Compound	Space group	Method	Result
RbIBr	I4/mmm	r2SCAN+rVV10	energy separation between the two highest valence bands 0.00 eV
Rb2Tl2SnCl6	C2/m	r2SCAN+rVV10	normalized first moment of the occupied Sn 5s projected density of states about the VBM -4.54 eV; 5p orbital population per Sn atom (occupied states) 1.3; 3p orbital population per Cl atom (occupied states) 5.6; normalized first moment of the occupied Cl 3p projected density of states about the VBM -2.40 eV
Y6Te2Se	C2/m	r2SCAN+rVV10	elastic shear modulus 35.1 GPa; Young modulus 88.7 GPa; Poisson ratio 0.26; density 5.73 g/cm³; B 60.9 GPa; elastic anisotropy (universal index) 1.1
FrGdS4	P4/nbm	r2SCAN+rVV10	mean Bader basin volume V_Bader of Fr 40.6 Å^3; mean Bader basin volume V_Bader of Gd 16.2 Å^3; mean Bader basin volume V_Bader of S 24.9 Å^3